DFT results

When the initial uptake of HfCl4 after the inhibitor pyridine (100 Pa; a full layer wherever it stays) on bare Cu(111) surface relative to amorphous TiO2 with 4.1 OH nm⁻² (precursor at 10 Pa) is calculated with transition-state theory on r2SCAN+rVV10 (no better than guessing on published processes) (remark: this method missed its lab check on sticking probabilities; first steps on ideal surfaces, not a film's selectivity; one patch of a glass that a learned potential made; the limits are for a further step that takes 1 s or no time; this approach missed its lab check on selectivity; uptake on Cu(111) is rough; uptake on TiO2 may be too high), the lower limit of log_10[R_uptake(Cu(111))/R_uptake(TiO2)] at 150 °C is -20.7, the lower limit of log_10[R_uptake(Cu(111))/R_uptake(TiO2)] at 250 °C is -19.8, the lower limit of log_10[R_uptake(Cu(111))/R_uptake(TiO2)] at 350 °C is -7.2, the upper bound on log10 of the uptake-rate ratio, Cu(111) to TiO2, at 150 °C is -10.7, the upper bound on log10 of the uptake-rate ratio, Cu(111) to TiO2, at 250 °C is -9.4 and the upper bound on log10 of the uptake-rate ratio, Cu(111) to TiO2, at 350 °C is 0.0.